DFT results

We ran DFT (LDA) on Mn_Co (next to 4 Co, 4 Ni and 4 Pt) in FeCo3PtNi3 (P-4m2) (1 in 12) (remark: doubtful: it includes the strain energy of another functional's geometry) and found that its substitution energy is 0.13 eV.
We ran vdW-DF-cx on Mo3SeS5 (Cm) (remark: doubtful) and found that its mean electron mass is 0.90 m_e.
When a (0001)-oriented surface of Fe4Co (R-3m) (8.2 Å film) is calculated with DFT-PBE, the net moment is 2.47 μB/atom.
When Bi4Sb2Te9 (Cm) is calculated with PET-MAD-S 1.6+D3(BJ) (machine-learned potential) (remark: without LO-TO splitting), the top optical phonon is 165 cm-1.
When a neutral Ga vacancy in Sc3Ga2N5 (C2/m) (30-atom cell) is calculated with PW91 (remark: doubtful), the net spin moment of the cell is 0.371 μB and the largest spin moment on one atom is 0.091 μB.
We ran r2SCAN+rVV10 on the (001) surface of MoAlB MAB phase (Cmcm) (7.7 Å film) and found that its density of states within about 0.2 eV of the Fermi level is 0.460 states/eV per atom.
When neutral Va_In (site 2 of 4) in In4Ga3As7 (Cm) (42-atom cell) is calculated with r2SCAN+rVV10, the largest spin moment on one atom is 0.140 μB.
We ran DFT-PBEsol on Sb_Si in α-quartz silica (16.7% Sb) and found that its net spin moment of the cell is 1 μB and its largest spin moment on one atom is 0.218 μB.
When NaLi2N3C3O3 (Cm) is calculated with DFT (r2SCAN) (remark: doubtful: it includes the strain energy of another functional's geometry), the energy of mixing from NaNCO and LiNCO in the R3m structure is 6.658 meV/atom.
When a (010)-oriented surface of ordered Hf0.5Ti0.5Si2 (Amm2) (3.6 Å film) is calculated with DFT-PBE, the density of states within about 0.2 eV of the Fermi level is 0.935 states/eV per atom.
We ran rSCAN on neutral Va_H in tetragonal hafnium dihydride (48-atom cell, H-rich) (remark: doubtful: it includes the strain energy of another functional's geometry) and found that its defect formation energy is 0.68 eV.
When a two-dimensional crystal of ordered SnSe1.25S0.75 (Cm) (2 layers) is calculated with DFT-PBE (remark: doubtful), the electron affinity is 5.37 eV.
As measured, BN (cubic, F-43m) has an electron affinity of -0.3 eV. We ran DFT (r2SCAN) on a two-dimensional crystal of r-boron nitride (R3m) (1 layer) and found that its electron affinity is 0.81 eV.
When neutral Ni_Si (next to 1 Co and 3 Ni) in CoNi2Si6 (P-3m1) (36-atom cell) is calculated with DFT-PBEsol, the density of states within about 0.4 eV of the Fermi level is 0.272 states/eV per atom.
We ran DFT-PBE on a two-dimensional crystal of VSnSe4 (P2/m) (1 layer) and found that its density of states within about 0.2 eV of the Fermi level is 0.494 states/eV per atom and its spin polarisation near the Fermi level is 68.99 %.
We ran DFT (LDA) on dihafnium silicide (I4/mcm) and found that its volume is 17.8 Å³/atom.
When MgCdSe2 (Pmn21) is calculated with HSE06@PBE, the calculated smallest direct gap is 2.305 eV.
We ran DFT-PBE on Zr_Ge in vacancy-ordered double perovskite cesium hexachlorogermanate (Fm-3m) (1 in 4) and found that its calculated widest gap near the Fermi level is 2.407 eV and its calculated gap between filled and empty levels is 2.407 eV.
When Hf2ZrN2 (P2/m) is calculated with DFT-PBE, the calculated band gap is 0.00 eV.
When a (0001)-oriented surface of Rb3Bi (P63/mmc) (17.4 Å film) is calculated with DFT-PBE, the mean distance to the nearest neighbour is 3.825 Å, the distance between the film's outermost nuclei is 15.49 Å and the shortest distance between two atoms is 3.774 Å.
When neutral Pt_Te in PtSeTe (P3m1) (27-atom cell, from the pure elements) is calculated with DFT-PBE (remark: doubtful: it includes the strain energy of another functional's geometry), the defect formation energy is 0.89 eV.
We ran DFT-PBE on Rb2SnF6 (P-3m1) and found that its lattice constant a is 6.185 Å, its lattice constant c is 4.952 Å, its density is 4.085 g/cm³, its mean distance to the nearest neighbour is 2.232 Å and its shortest distance between two atoms is 2.010 Å.
When Zn5HgS6 (Pm) is calculated with WC (remark: doubtful: it includes the strain energy of another functional's geometry), the energy of formation is -0.71 eV/atom.
We ran HSE06@PBE on a (11-20)-oriented surface of Ga2AlPAs2 (P3m1) (4.0 Å film) and found that its electron affinity is 3.41 eV.
As measured, SrF2 (Fm-3m) has an ionisation energy of 10.96 eV (printed as work function, Fermi energy plus half the gap). When a (111)-oriented surface of strontiofluorite (strontium fluoride) (6.8 Å film) is calculated with DFT-PBE, the ionization energy is 7.64 eV.
When neutral Ti_i in TiP2S6 (Fdd2) (36-atom cell) is calculated with DFT-PBEsol, the largest shift of a host atom is 0.576 Å.
When a (001)-oriented surface of rutile germania (4.3 Å film) is calculated with revTPSS, the ionization energy is 6.91 eV.
We ran DFT-PBEsol on a (110)-oriented surface of CrTi3ZrN5 (I4mm) (4.3 Å film) and found that its mean distance to the nearest neighbour is 2.035 Å, its distance between the film's outermost nuclei is 2.361 Å and its shortest distance between two atoms is 1.981 Å.
When B6N3SbP2 (P31m) is calculated with r2SCAN+SOC, the energy of formation is 0.12 eV/atom.
When a two-dimensional crystal of InSb3Se3Te3 is calculated with DFT-PBEsol (remark: doubtful), the electron affinity is 4.85 eV.
When LaYNb2O8 (C2) is calculated with WC, the calculated widest gap near the Fermi level is 3.404 eV and the calculated gap between filled and empty levels is 3.404 eV.
When neutral Va_S (site 1 of 5) in ordered Cd0.2Zn0.8S (Cm) (30-atom cell) is calculated with DFT-PBE, the mean outward shift of the defect site's first shell of neighbours is -0.292 Å and the largest shift of a host atom is 0.511 Å.